| formula | symmetry | system | method | result |
|---|---|---|---|---|
| VBaN2 | Cmce, #64 | T/K = 300 | r2SCAN | median heat-carrier speed in the least thermally conductive direction 1.9 km/s; median τph (heat carriers, lowest-κ direction) 9.9 ps |
| Mn2SrAs2 | I4/mmm, #139 | T/K = 300 | r2SCAN | median heat-carrier speed in the least thermally conductive direction 1.8 km/s; median τph (heat carriers, lowest-κ direction) 9.9 ps |
| CaAs2O6 | P-31m, #162 | T/K = 600 | r2SCAN | median heat-carrier speed in the least thermally conductive direction 2.2 km/s; median τph (heat carriers, lowest-κ direction) 5.7 ps |
| ScNbO4 (scandium niobate) | C2/m, #12 | T/K = 300 | r2SCAN | median velocity of phonons carrying heat along the best-conducting direction 3.0 km/s; median phonon lifetime (heat-carrying modes, κ_max direction) 7.2 ps |
| Ba3Sc2O5F2 | I4/mmm | at 300 K | r2SCAN | median heat-carrier speed in the least thermally conductive direction 2.3 km/s; median τph (heat carriers, lowest-κ direction) 21 ps |
| SbSe2 | C2/m, #12 | T/K = 300 | r²SCAN+rVV10 | median velocity of phonons carrying heat along the best-conducting direction 1.5 km/s; median phonon lifetime (heat-carrying modes, κ_max direction) 6.8 ps |
| WMoTe3Se | P3m1 | at 600 K | r²SCAN+rVV10 | median heat-carrier speed in the least thermally conductive direction 1.3 km/s; median τph (heat carriers, lowest-κ direction) 63 ps |
| AlInCaS4 | Cmcm, #63 | T/K = 600 | r2SCAN | median heat-carrier speed in the least thermally conductive direction 2.1 km/s; median τph (heat carriers, lowest-κ direction) 6.1 ps |
| Cu3BaO4 | Cmmm, #65 | T/K = 300 | r2SCAN | median heat-carrier speed in the least thermally conductive direction 1.7 km/s; median τph (heat carriers, lowest-κ direction) 9.8 ps |
| ScBr3 | R-3 | at 300 K | r²SCAN+rVV10 | median heat-carrier speed in the least thermally conductive direction 1.3 km/s; median τph (heat carriers, lowest-κ direction) 12 ps |
| alpha-Zr2N2S | - | T/K = 600 | r2SCAN | median velocity of phonons carrying heat along the best-conducting direction 2.5 km/s; median phonon lifetime (heat-carrying modes, κ_max direction) 3.8 ps |
| CuAuSe2S2 | P21/m | at 600 K | r2SCAN | median velocity of phonons carrying heat along the best-conducting direction 1.6 km/s; median phonon lifetime (heat-carrying modes, κ_max direction) 17 ps |
| BiScSe3 | R3m | at 600 K | r²SCAN+rVV10 | median velocity of phonons carrying heat along the best-conducting direction 1.4 km/s; median phonon lifetime (heat-carrying modes, κ_max direction) 7.4 ps |
| CdYCsSe3 | Cmcm, #63 | T/K = 600 | r²SCAN+rVV10 | median velocity of phonons carrying heat along the best-conducting direction 1.3 km/s; median phonon lifetime (heat-carrying modes, κ_max direction) 3.2 ps |
| jeremejevite Al6B5O15F3 | - | T/K = 600 | r2SCAN | median velocity of phonons carrying heat along the best-conducting direction 4.5 km/s; median phonon lifetime (heat-carrying modes, κ_max direction) 4.3 ps |
| Au2ZnO4 | I4_1/amd, #141 | T/K = 600 | r2SCAN | median velocity of phonons carrying heat along the best-conducting direction 2.0 km/s; median phonon lifetime (heat-carrying modes, κ_max direction) 5.7 ps |
| MoYN3 | C2/c, #15 | T/K = 300 | r2SCAN | median velocity of phonons carrying heat along the best-conducting direction 2.4 km/s; median phonon lifetime (heat-carrying modes, κ_max direction) 8.4 ps |
| MgB2C2 | Cmce, #64 | T/K = 600 | r2SCAN | median velocity of phonons carrying heat along the best-conducting direction 6.3 km/s; median phonon lifetime (heat-carrying modes, κ_max direction) 1.0 ps |
| AsTeCl | P3m1, #156 | T/K = 300 | r²SCAN+rVV10 | median velocity of phonons carrying heat along the best-conducting direction 1.6 km/s; median phonon lifetime (heat-carrying modes, κ_max direction) 7.5 ps |
| Tl2B2Se7 | C2/c, #15 | T/K = 300 | r²SCAN+rVV10 | median heat-carrier speed in the least thermally conductive direction 0.92 km/s; median τph (heat carriers, lowest-κ direction) 16 ps |
| Al5O3N3 | Pmm2 | at 600 K | r2SCAN | median heat-carrier speed in the least thermally conductive direction 2.7 km/s; median τph (heat carriers, lowest-κ direction) 10 ps |
| ScGaS3 | Pnma | at 600 K | r2SCAN | median velocity of phonons carrying heat along the best-conducting direction 2.2 km/s; median phonon lifetime (heat-carrying modes, κ_max direction) 11 ps |
| Ga2MnTeO8 | Cmmm, #65 | T/K = 300 | r²SCAN+U | median heat-carrier speed in the least thermally conductive direction 2.8 km/s; median τph (heat carriers, lowest-κ direction) 9.7 ps |
| TaCuO3 | C2/m, #12 | T/K = 300 | r2SCAN | median heat-carrier speed in the least thermally conductive direction 1.1 km/s; median τph (heat carriers, lowest-κ direction) 19 ps |
| ZrCuSiAs-type MnLaAsO | - | T/K = 300 | r2SCAN | median velocity of phonons carrying heat along the best-conducting direction 1.8 km/s; median phonon lifetime (heat-carrying modes, κ_max direction) 15 ps |
| PdMn3O8 | R-3m, #166 | T/K = 600 | r²SCAN+U+rVV10 | median velocity of phonons carrying heat along the best-conducting direction 3.7 km/s; median phonon lifetime (heat-carrying modes, κ_max direction) 8.8 ps |
| InBiS | C2/m, #12 | T/K = 300 | r²SCAN+rVV10 | median heat-carrier speed in the least thermally conductive direction 0.84 km/s; median τph (heat carriers, lowest-κ direction) 43 ps |
| PrTaO4 (praseodymium orthotantalate) | P2_1/c, #14 | T/K = 300 | r2SCAN | median heat-carrier speed in the least thermally conductive direction 1.4 km/s; median τph (heat carriers, lowest-κ direction) 3.3 ps |
| Ruddlesden-Popper Mn2Sr3O7 | - | T/K = 300 | r²SCAN+U | median velocity of phonons carrying heat along the best-conducting direction 2.7 km/s; median phonon lifetime (heat-carrying modes, κ_max direction) 6.9 ps |
| BaAu2SiSe4 | I222 | at 600 K | r²SCAN+rVV10 | median velocity of phonons carrying heat along the best-conducting direction 1.0 km/s; median phonon lifetime (heat-carrying modes, κ_max direction) 3.7 ps |
| Ce2CdO2Se2 | P42/nmc | at 300 K | r2SCAN | median velocity of phonons carrying heat along the best-conducting direction 1.6 km/s; median phonon lifetime (heat-carrying modes, κ_max direction) 8.8 ps |
| InGeS3 | C2/m, #12 | T/K = 300 | r²SCAN+rVV10 | median velocity of phonons carrying heat along the best-conducting direction 2.1 km/s; median phonon lifetime (heat-carrying modes, κ_max direction) 4.0 ps |